DFT results

| Formula | Space group | Functional | Result | observed |
|---|---|---|---|---|
| spinel Mg$_{2}$GeO$_{4}$ | - | DFT-HSE06 | computed minimum direct energy gap 5.22 eV; computed band gap with SOC 5.21 eV | Mg2GeO4 (spinel, Fd-3m): optical gap 5.1 eV (film, spectroscopic ellipsometry) |
| Ca2MgPd3Si4 | P-4m2 | DFT-r2SCAN | first-neighbor distance r(Pd–Si) 2.42 Å; first-neighbor distance r(Mg–Si) 2.59 Å; first-neighbor distance r(Ca–Si) 3.15 Å | - |
| Al$_{2}$IrTi$_{3}$C | No. 227 | DFT-r2SCAN | plasma frequency 1.32 eV; root-mean-square Fermi velocity 1.33 ×10⁵ m/s; resistivity–mean free path product (ρλ) 42.7 ×10⁻¹⁶ Ω m² | - |
| CuPdSr | No. 74 | DFT-r2SCAN | Pd 4d electron count per atom (filled states) 9.6; occupied Pd 4d band center relative to the Fermi level -3.13 eV; Cu 3d electron count per atom (filled states) 9.8; occupied Cu 3d band center relative to the Fermi level -2.95 eV | - |